r²SCAN gives the (210) surface of Mo2P in Pnma a surface energy of 2.11 J/m2. r2SCAN+rVV10 gives the (130) surface of CsCaAlTe3 in Cmcm a surface energy of 0.30 J/m2. r²SCAN predicts that the ordered NiGe₀.₇₅Si₀.₂₅(016) surface in P2₁/m, No. 11 (no spin) has a surface energy of 1.54 J/m2. r2SCAN+rVV10 predicts that the (0001) surface of KAc2SbTe2 in P-3m1 has a surface energy of 0.44 J/m2. r2SCAN+rVV10 gives the Cu₃Ga(20-21) surface in P6₃/mmc, No. 194 a surface energy of 1.70 J/m2. r²SCAN predicts that a (211)-oriented surface of Sr₂ScO₂(BO₃) in Ima2, No. 46 has a surface energy of 1.16 J/m2. r²SCAN gives the (0001) surface of Pt3AgSn4 in P-3m1 a surface energy of 0.71 J/m2. r²SCAN gives the Ti₂Fe₄SnSi(112) surface in P4/mmm, No. 123 a surface energy of 2.05 J/m2. r²SCAN gives the LaY₆MoSi₈O₂₈(101) surface in P1, No. 1 a surface energy of 1.11 J/m2. r²SCAN predicts that the GdHg₁₆Be₃PSe₁₉(210) surface in P1, No. 1 has a surface energy of 0.24 J/m2. r²SCAN gives the TlCaPb₂SnV₃O₁₂(101) surface in P-1, No. 2 a surface energy of 0.31 J/m2. r²SCAN gives the Fe₃PtB(110) surface in Pm-3m, No. 221 (remark: perhaps lowered by a distortion) a surface energy of 1.43 J/m2. r2SCAN+rVV10 gives the Al₂TeSe₂(110) surface in Cc, No. 9 (remark: may be polar) a surface energy of 0.44 J/m2. r2SCAN+rVV10 predicts that the W₃Te₂Se₄(010) surface in Cm, No. 8 has a surface energy of 1.23 J/m2. r2SCAN+rVV10 predicts that the (110) surface of MgScO(BO3) in Pnma has a surface energy of 1.21 J/m2. r²SCAN gives the Sc₂GeSe(20-21) surface in P6₃/mmc, No. 194 a surface energy of 1.07 J/m2.